Computed values

amorphous InGaZnO₄, Zn atom (bonded to 5 O; 3.16 Å from the defect) at interstitial H (charge -1; as H on metal; nearest metals Ga at 1.6 Å, Zn at 1.8 Å, Zn at 2.9 Å, Zn at 3.2 Å and Zn at 3.3 Å) by DFT-r2SCAN (remark: such values missed their lab check; a learned potential made the glass; the structure isn't a minimum in HSE06; usually not the lowest form at this charge) → C_Q (e²qQ/h) of ⁶⁷Zn -18.4 MHz, quadrupole asymmetry parameter η 0.25